{"compound": "grain boundary diffusion of Pt along the Σ3(111)[1-10] symmetric tilt boundary of fcc Cu", "method": "RPBE", "remark": "the same calculation in r2SCAN missed its lab check", "activation enthalpy of diffusion in the [1-10] direction, including any defect formation enthalpy [eV]": 1.99, "activation enthalpy of diffusion in the [11-2] direction, including any defect formation enthalpy [eV]": 1.99, "minimum activation energy over directions, referenced to bulk diffusion [eV]": -0.06, "minimum Q_gb plus segregation energy, relative to lattice diffusion [eV]": -0.06}
{"compound": "N diffusion along the coincidence interface of Ru(0001) with Ti(0001)", "system": "surface cell ratio 16:13, misorientation 13.9°, Ti strain ε1 = 2.2%, ε2 = 2.2%", "method": "RPBE", "remark": "the same calculation in r2SCAN missed its lab check; an idealized interface; the defect probably lies lower away from the interface", "activation enthalpy of diffusion in the [2-1-10] direction, including any defect formation enthalpy [eV]": 0.42, "activation enthalpy of diffusion in the [01-10] direction, including any defect formation enthalpy [eV]": 0.42, "minimum activation energy over directions, referenced to bulk diffusion [eV]": -0.46, "minimum Q_gb plus segregation energy, relative to lattice diffusion [eV]": -4.04}
{"compound": "Ag diffusion along the coincidence interface of Cu(111) with Si-terminated 3C-SiC(111)", "system": "matched at 13:9 surface cells, rotated by 13.9°, SiC strained by -1.4% and -1.4%", "method": "PBEsol", "remark": "the same calculation in r2SCAN missed its lab check; an idealized interface", "activation enthalpy of diffusion in the [-101] direction, including any defect formation enthalpy [eV]": 1.67, "activation enthalpy of diffusion in the [1-21] direction, including any defect formation enthalpy [eV]": 1.67, "minimum activation energy over directions, referenced to bulk diffusion [eV]": -0.25, "minimum Q_gb plus segregation energy, relative to lattice diffusion [eV]": -0.31}
{"compound": "in-plane diffusion of Re in the Σ3 (112)/[1-10] symmetric tilt GB of BCC Mo", "method": "RPBE", "remark": "the same calculation in r2SCAN missed its lab check", "activation enthalpy of diffusion in the [1-10] direction, including any defect formation enthalpy [eV]": 3.85, "activation enthalpy of diffusion in the [11-1] direction, including any defect formation enthalpy [eV]": 3.68, "minimum activation energy over directions, referenced to bulk diffusion [eV]": -0.37, "minimum Q_gb plus segregation energy, relative to lattice diffusion [eV]": -0.51}
{"compound": "Ti grain boundary diffusion along the Σ9 (221)[1-10] symmetric tilt boundary in fcc Ir", "method": "RPBE", "remark": "the same calculation in r2SCAN missed its lab check", "activation enthalpy of diffusion in the [1-10] direction, including any defect formation enthalpy [eV]": 2.76, "activation enthalpy of diffusion in the [11-4] direction, including any defect formation enthalpy [eV]": 3.25, "minimum activation energy over directions, referenced to bulk diffusion [eV]": -1.39, "minimum Q_gb plus segregation energy, relative to lattice diffusion [eV]": -1.60}
{"compound": "H diffusion along the coincidence interface of Rh(111) with N-terminated WC-type TaN(0001)", "system": "matched at 16:13 surface cells, rotated by 13.9°, TaN strained by 1.5% and 1.5%", "method": "PBEsol", "remark": "the same calculation in r2SCAN missed its lab check; an idealized interface", "activation enthalpy of diffusion in the [-101] direction, including any defect formation enthalpy [eV]": 0.41, "activation enthalpy of diffusion in the [1-21] direction, including any defect formation enthalpy [eV]": 0.41, "minimum activation energy over directions, referenced to bulk diffusion [eV]": -0.08, "minimum Q_gb plus segregation energy, relative to lattice diffusion [eV]": -0.12}
{"compound": "F interface diffusion at the Ir(111) ∥ TaN(0001) CSL interface (WC-type TaN, Ta termination)", "system": "16:13 coincidence cell, rotation angle 13.9°, TaN strained by 2.7% and 2.7%", "method": "r2SCAN", "remark": "this method missed its lab check; an idealized interface", "activation enthalpy of diffusion in the [-101] direction, including any defect formation enthalpy [eV]": 3.75, "activation enthalpy of diffusion in the [1-21] direction, including any defect formation enthalpy [eV]": 3.75}
{"compound": "F diffusion along the coherent interface of W(001) with TiN(001)", "system": "1:1 coincidence cell, rotation angle 0°, TiN strained by 5.9% and 5.9%", "method": "RPBE", "remark": "the same calculation in r2SCAN missed its lab check; an idealized interface; metastable, as the host can rebuild around the defect", "activation enthalpy of diffusion in the [010] direction, including any defect formation enthalpy [eV]": 0.69, "activation enthalpy of diffusion in the [-100] direction, including any defect formation enthalpy [eV]": 0.69, "minimum activation energy over directions, referenced to bulk diffusion [eV]": -0.45, "minimum Q_gb plus segregation energy, relative to lattice diffusion [eV]": -2.28}
{"compound": "F diffusion along the coincidence interface of Rh(111) with two sheets of graphene", "system": "commensurate 13:16 surface cells, θ = 13.9°, ε(graphene) = -1.6%, -1.6%", "method": "r²SCAN+rVV10", "remark": "the same calculation in r2SCAN missed its lab check; an idealized interface", "activation enthalpy of diffusion in the [-101] direction, including any defect formation enthalpy [eV]": 0.42, "activation enthalpy of diffusion in the [1-21] direction, including any defect formation enthalpy [eV]": 0.42, "minimum activation energy over directions, referenced to bulk diffusion [eV]": -2.08, "minimum Q_gb plus segregation energy, relative to lattice diffusion [eV]": -5.30}
{"compound": "Ag self-diffusion in bulk fcc Ag", "method": "PBEsol", "remark": "the same calculation in r2SCAN missed its lab check", "total activation energy for diffusion [eV]": 1.72}
{"compound": "In diffusion in bulk hcp Ru", "method": "r2SCAN", "remark": "this method missed its lab check", "total activation energy for diffusion [eV]": 4.77}
{"compound": "N diffusion along the Σ11 (332)[1-10] symmetric tilt grain boundary in bcc Ta", "method": "RPBE", "remark": "the same calculation in r2SCAN missed its lab check", "activation enthalpy of diffusion in the [1-10] direction, including any defect formation enthalpy [eV]": 2.07, "activation enthalpy of diffusion in the [11-3] direction, including any defect formation enthalpy [eV]": 1.92, "minimum activation energy over directions, referenced to bulk diffusion [eV]": 0.53, "minimum Q_gb plus segregation energy, relative to lattice diffusion [eV]": 0.01}
{"compound": "As diffusion along the Σ5(210)[001] STGB in fcc Rh", "method": "PBEsol", "remark": "the same calculation in r2SCAN missed its lab check", "activation enthalpy of diffusion in the [001] direction, including any defect formation enthalpy [eV]": 1.69, "activation enthalpy of diffusion in the [1-20] direction, including any defect formation enthalpy [eV]": 2.38, "minimum activation energy over directions, referenced to bulk diffusion [eV]": -1.43, "minimum Q_gb plus segregation energy, relative to lattice diffusion [eV]": -2.72}
{"compound": "Si diffusion along the Rh(111)/N-terminated TiN(111) coincidence interface", "system": "16:13 coincidence cell, rotation angle 13.9°, TiN strained by -0.4% and -0.4%", "method": "r2SCAN", "remark": "this method missed its lab check; an idealized interface", "activation enthalpy of diffusion in the [-101] direction, including any defect formation enthalpy [eV]": 1.76, "activation enthalpy of diffusion in the [1-21] direction, including any defect formation enthalpy [eV]": 1.76, "minimum activation energy over directions, referenced to bulk diffusion [eV]": -1.09, "minimum Q_gb plus segregation energy, relative to lattice diffusion [eV]": -1.35}
{"compound": "interfacial diffusion of S at the Ru(0001)/TiN(111) coincidence interface with Ti-terminated TiN", "system": "16:13 coincidence cell, rotation angle 13.9°, TiN strained by 0.3% and 0.3%", "method": "PBEsol", "remark": "the same calculation in r2SCAN missed its lab check; an idealized interface", "activation enthalpy of diffusion in the [2-1-10] direction, including any defect formation enthalpy [eV]": 2.93, "activation enthalpy of diffusion in the [01-10] direction, including any defect formation enthalpy [eV]": 2.93, "minimum activation energy over directions, referenced to bulk diffusion [eV]": -0.30, "minimum Q_gb plus segregation energy, relative to lattice diffusion [eV]": -2.18}
{"compound": "C diffusion along the Cu(111)/Ti-terminated TiN(111) coincidence interface", "system": "4:3 coincidence cell, rotation angle 30°, TiN strained by -2.4% and -2.4%", "method": "r2SCAN", "remark": "this method missed its lab check; an idealized interface", "activation enthalpy of diffusion in the [-101] direction, including any defect formation enthalpy [eV]": 0.97, "activation enthalpy of diffusion in the [1-21] direction, including any defect formation enthalpy [eV]": 0.97, "minimum activation energy over directions, referenced to bulk diffusion [eV]": -0.19, "minimum Q_gb plus segregation energy, relative to lattice diffusion [eV]": -2.53}